| Crystal | Space group | System | Functional | Remark | Volume [Å³ per atom] |
|---|---|---|---|---|---|
| Ti4CoNiAl5 | Pm | -1% biaxial strain in the (010) plane | DFT-PBEsol | - | 14.9 |
| tetragonal Fe3Pt12Al | P4/mmm | - | DFT (r2SCAN) | not the ground state | 14.7 |